Simulation summary

| Formula | Space group | Method | Result |
|---|---|---|---|
| Rb₂HgTeO₄ | I-4, no. 82 | r²SCAN+rVV10 | Hg-site Vzz 9.81 ×10²¹ V/m²; (Vxx − Vyy)/Vzz at the Hg site 0.00; Hg quadrupolar coupling constant CQ (absolute value) 91.8 MHz; highest Hg NQR frequency 45.9 MHz |
| IrPtZn₆ | Pmm2, no. 25 | r2SCAN | Ir-site Vzz 4.53 ×10²¹ V/m²; (Vxx − Vyy)/Vzz at the Ir site 0.96; Ir quadrupolar coupling constant CQ (absolute value) 89.3 MHz; highest Ir NQR frequency 51.1 MHz; Pt-site Vzz 6.21 ×10²¹ V/m²; (Vxx − Vyy)/Vzz at the Pt site 0.67 |
| Pt₂ZrIn | Pmmn, no. 59 | r2SCAN | Pt-site Vzz 4.29 ×10²¹ V/m²; (Vxx − Vyy)/Vzz at the Pt site 0.18 |
| IrSi₄P₄ | P1, no. 1 | r2SCAN | Ir-site Vzz -4.73 ×10²¹ V/m²; (Vxx − Vyy)/Vzz at the Ir site 0.66; Ir quadrupolar coupling constant CQ (absolute value) 93.3 MHz; highest Ir NQR frequency 50.0 MHz |
| Mg2NiPt | Cmmm | r2SCAN | Pt-site Vzz 12.9 ×10²¹ V/m²; (Vxx − Vyy)/Vzz at the Pt site 0.21 |
| Ta₄Mo₃Pt | Pmmm, no. 47 | r2SCAN | Pt-site Vzz 21.7 ×10²¹ V/m²; (Vxx − Vyy)/Vzz at the Pt site 0.26 |
| Fr₂Au₂Tl | C2/c, no. 15 | r2SCAN | Au-site Vzz 16.0 ×10²¹ V/m²; (Vxx − Vyy)/Vzz at the Au site 0.48; Au quadrupolar coupling constant CQ (absolute value) 211 MHz; highest Au NQR frequency 110 MHz |
| IrInSn3 | Pmma | r2SCAN | Ir-site Vzz 6.09 ×10²¹ V/m²; (Vxx − Vyy)/Vzz at the Ir site 0.71; Ir quadrupolar coupling constant CQ (absolute value) 120 MHz; highest Ir NQR frequency 64.9 MHz |
| Sr₂Pd₃PtSi₄ | P-4m2, no. 115 | r2SCAN | Pt-site Vzz 4.43 ×10²¹ V/m²; (Vxx − Vyy)/Vzz at the Pt site 0.00 |
| Ba₈NiPdAu₂ | P2/m, no. 10 | r2SCAN | Au-site Vzz 8.15 ×10²¹ V/m²; (Vxx − Vyy)/Vzz at the Au site 0.53; Au quadrupolar coupling constant CQ (absolute value) 108 MHz; highest Au NQR frequency 56.3 MHz |
| LaRhAuSn₂ | P4/nmm, no. 129 | r2SCAN | Au-site Vzz -10.6 ×10²¹ V/m²; (Vxx − Vyy)/Vzz at the Au site 0.00; Au quadrupolar coupling constant CQ (absolute value) 140 MHz; highest Au NQR frequency 70.1 MHz |
| Hf₂Ir₂Al | Immm, no. 71 | r2SCAN | Hf-site Vzz -9.97 ×10²¹ V/m²; (Vxx − Vyy)/Vzz at the Hf site 0.55; Hf quadrupolar coupling constant CQ (absolute value) 812 MHz; highest Hf NQR frequency 168 MHz; Ir-site Vzz 21.8 ×10²¹ V/m²; (Vxx − Vyy)/Vzz at the Ir site 0.96 |
| BaRuAuP | P4/nmm, no. 129 | r2SCAN | Au-site Vzz 43.6 ×10²¹ V/m²; (Vxx − Vyy)/Vzz at the Au site 0.00; Au quadrupolar coupling constant CQ (absolute value) 577 MHz; highest Au NQR frequency 289 MHz |
| La₄CoCu₂ | C2/m, no. 12 | r2SCAN | Co-site Vzz 8.03 ×10²¹ V/m²; (Vxx − Vyy)/Vzz at the Co site 0.07; Co quadrupolar coupling constant CQ (absolute value) 81.6 MHz; highest Co NQR frequency 17.5 MHz; Cu-site Vzz 5.09 ×10²¹ V/m²; (Vxx − Vyy)/Vzz at the Cu site 0.78 |
| MnAu4 | I4/m | r2SCAN | Au-site Vzz -4.29 ×10²¹ V/m²; (Vxx − Vyy)/Vzz at the Au site 0.60 |
| TlIrO₃ | R-3, no. 148 | r²SCAN+rVV10 | Ir-site Vzz -17.9 ×10²¹ V/m²; (Vxx − Vyy)/Vzz at the Ir site 0.00; Ir quadrupolar coupling constant CQ (absolute value) 352 MHz; highest Ir NQR frequency 176 MHz |
| Ag₂HgSiO₄ | Fmm2, no. 42 | r2SCAN | Hg-site Vzz -31.4 ×10²¹ V/m²; (Vxx − Vyy)/Vzz at the Hg site 0.69; Hg quadrupolar coupling constant CQ (absolute value) 294 MHz; highest Hg NQR frequency 158 MHz |
| Er2Au2In | P4/mbm | r2SCAN | Au-site Vzz 18.3 ×10²¹ V/m²; (Vxx − Vyy)/Vzz at the Au site 0.78; Au quadrupolar coupling constant CQ (absolute value) 243 MHz; highest Au NQR frequency 133 MHz |
| NiPt₂Au | P4mm, no. 99 | r2SCAN | Au-site Vzz 1.02 ×10²¹ V/m²; (Vxx − Vyy)/Vzz at the Au site 0.00 |
| YbAu₂ | I4/mmm, no. 139 | r2SCAN | Au-site Vzz -9.77 ×10²¹ V/m²; (Vxx − Vyy)/Vzz at the Au site 0.01; Au quadrupolar coupling constant CQ (absolute value) 129 MHz; highest Au NQR frequency 64.6 MHz |
| BaLaAuS3 | Cmcm | r²SCAN+rVV10 | Au-site Vzz -12.6 ×10²¹ V/m²; (Vxx − Vyy)/Vzz at the Au site 0.72; Au quadrupolar coupling constant CQ (absolute value) 167 MHz; highest Au NQR frequency 90.6 MHz |
| GdAuAs2 | Pnma | r2SCAN | Au-site Vzz 12.2 ×10²¹ V/m²; (Vxx − Vyy)/Vzz at the Au site 0.17 |
| SrPt₄Zn₈ | I4/mmm, no. 139 | r2SCAN | Pt-site Vzz -20.1 ×10²¹ V/m²; (Vxx − Vyy)/Vzz at the Pt site 0.10 |
| Ti₈PtAg₃ | P4/mmm, no. 123 | r2SCAN | Pt-site Vzz -17.0 ×10²¹ V/m²; (Vxx − Vyy)/Vzz at the Pt site 0.00 |
| Mg₃RhAu₂Ga₃ | P-62m, no. 189 | r2SCAN | Au-site Vzz 20.7 ×10²¹ V/m²; (Vxx − Vyy)/Vzz at the Au site 0.00; Au quadrupolar coupling constant CQ (absolute value) 274 MHz; highest Au NQR frequency 137 MHz |
| MgAg₃Au₂ | Cmmm, no. 65 | r2SCAN | Au-site Vzz -4.43 ×10²¹ V/m²; (Vxx − Vyy)/Vzz at the Au site 0.49 |
| Pd₃PtGe | C2/m, no. 12 | r2SCAN | Pt-site Vzz 10.5 ×10²¹ V/m²; (Vxx − Vyy)/Vzz at the Pt site 0.55 |
| MnNi4Pt4 | I4/mmm | r2SCAN | Pt-site Vzz -2.46 ×10²¹ V/m²; (Vxx − Vyy)/Vzz at the Pt site 0.03 |
| Li₂HgCdI₆ | R3, no. 146 | r²SCAN+rVV10 | Hg-site Vzz 48.8 ×10²¹ V/m²; (Vxx − Vyy)/Vzz at the Hg site 0.00; Hg quadrupolar coupling constant CQ (absolute value) 456 MHz; highest Hg NQR frequency 228 MHz |
| LaYIrGa | Amm2, no. 38 | r2SCAN | Ir-site Vzz -35.0 ×10²¹ V/m²; (Vxx − Vyy)/Vzz at the Ir site 0.49; Ir quadrupolar coupling constant CQ (absolute value) 691 MHz; highest Ir NQR frequency 359 MHz |
| AgCrIrO₆ | P-31c, no. 163 | r2SCAN | Ir-site Vzz 3.65 ×10²¹ V/m²; (Vxx − Vyy)/Vzz at the Ir site 0.78; Ir quadrupolar coupling constant CQ (absolute value) 72.1 MHz; highest Ir NQR frequency 39.5 MHz |
| FrOs₂O₆ | Fd-3m, no. 227 | r2SCAN | Os-site Vzz -11.3 ×10²¹ V/m²; (Vxx − Vyy)/Vzz at the Os site 0.24; Os quadrupolar coupling constant CQ (absolute value) 235 MHz; highest Os NQR frequency 119 MHz |